DFT results

| Compound | Symmetry | System | Functional | Remark | Result |
|---|---|---|---|---|---|
| HgBe3S2Se2 | Pmm2, No. 25 | - | DFT (PBEsol) | - | elastic Debye temperature θD 352.0 K |
| NbVFe | Imma, No. 74 | under biaxial strain of -2.4% in the (010) plane | hybrid DFT (HSE06) | - | average volume per atom 13.1 Å^3/atom |
| NbV3C4 | Pmmm, No. 47 | - | DFT (PBEsol) | - | DOS near EF (about ±0.2 eV) 0.509 states/eV per atom; VRH shear modulus G 219.4 GPa; Hill-averaged Young's modulus 535.6 GPa; Voigt-Reuss-Hill Poisson ratio ν_VRH 0.221; polycrystalline longitudinal elastic wave velocity vl 9.700 km s⁻¹; polycrystalline shear wave velocity 5.805 km s⁻¹ |
| Hf4C2SbTe | P-6m2, No. 187 | - | DFT (PBEsol) | - | VRH shear modulus G 83.73 GPa; Hill-averaged Young's modulus 213.1 GPa; C11 232.7 GPa; C12 119.1 GPa; C13 105.6 GPa; C33 283.8 GPa |
| La6MnZnN2 | I4/mmm | -2.4% biaxial strain in the (110) plane | DFT (PBEsol) | - | total magnetic moment per atom 0.33 μB per atom |
| thortveitite-type scandium disilicate | - | uniaxial [001] strain of +0.5% | DFT (r2SCAN) | - | longest Si bond length in the first coordination shell 1.633 angstrom; average transverse strain -0.167 % |
| BaAg2SnS4 | I222, No. 23 | - | DFT (r2SCAN) | without LO-TO splitting | highest optical phonon frequency at Γ 348 cm-1 |
| PtPdGeSi | Pmn21, No. 31 | - | DFT (PBEsol) | - | average volume per atom 15.4 Å^3/atom |
| ZrPd2 | Fddd, No. 70 | - | PET-OMat-S (machine-learned potential) | - | heat of formation -0.77 eV atom⁻¹ |
| pyrochlore lutetium titanate | - | (001) plane strained biaxially by +1%, remaining dimensions unchanged | DFT (r2SCAN) | - | mean distance to the closest neighbouring atom 2.019 angstrom; min. O–1NN distance 1.958 angstrom; longest O bond length in the first coordination shell 2.179 angstrom |
| V4WOs | Cmmm, No. 65 | - | PET-OMat-S (machine-learned potential) | - | compression modulus 233 GPa |
| Mg3Cu2In | P4/mmm, No. 123 | - | DFT (PBEsol) | - | bulk resistivity at room temperature 5.9 micro-ohm cm |
| B2 NiMn | Pm-3m, No. 221 | uniaxial [110] strain of +1.6% | DFT (r2SCAN) | - | lowest optical-branch frequency at the BZ center (negative for an imaginary mode) 251.9 cm-1 |
| NbPt2Al | P4/mmm | - | DFT (r2SCAN) | - | ρ 13.91 g/cc; mean distance to the closest neighbouring atom 2.674 angstrom; length of lattice vector a 2.874 angstrom; unit-cell parameter c 7.374 angstrom; ⟨d⟩ from the Pt site to its 13 NNs 2.827 angstrom |
| Co4Rh | I4/m, No. 87 | under biaxial strain of +1% in the (001) plane | hybrid DFT (HSE06) | - | total magnetic moment per atom 1.77 μB per atom |
| YPdP | P63/mmc, No. 194 | under biaxial strain of +1% in the (0001) plane | DFT (LDA) | - | average volume per atom 18.0 Å^3/atom |
| Sr2WCO6 | P-1 | - | DFT (PBEsol) | - | heat of formation -1.72 eV atom⁻¹ |
| CuInGa4S8 | P-42m, No. 111 | - | DFT (PBEsol) | - | heat of formation -0.65 eV atom⁻¹ |
| MgTaN2 | I41/amd, No. 141 | - | MACE-MPA-0 (machine-learned potential) | - | lowest optical-branch frequency at the BZ center (negative for an imaginary mode) 77.84 cm-1 |
| Sr3Ca3GeO8 | C2/m, No. 12 | (001) plane strained biaxially by +3%, remaining dimensions unchanged | PET-OMat-S+D3(BJ) (machine-learned potential) | - | energy relative to the unstrained structure 19.47 meV atom⁻¹; average in-plane stress (σxx + σyy)/2 (tensile > 0) 6.201 GPa |
| AgCuAl2Se4 | I-4 | - | PET-MAD-S 1.6+D3(BJ) (machine-learned potential) | - | heat of formation -0.72 eV atom⁻¹ |
| RbIn2TlSe4 | P-6m2, No. 187 | under biaxial strain of +1% in the (10-10) plane | DFT (PBEsol) | - | energy relative to the unstrained structure 1.187 meV atom⁻¹; average in-plane stress (σxx + σyy)/2 (tensile > 0) 0.692 GPa |
| NiWP2 | P63/mmc, No. 194 | - | DFT (PBEsol) | - | heat of formation -0.57 eV atom⁻¹ |
| LiAg2SbS4 | I-4, No. 82 | - | DFT (PBEsol) | - | heat of formation -0.36 eV atom⁻¹ |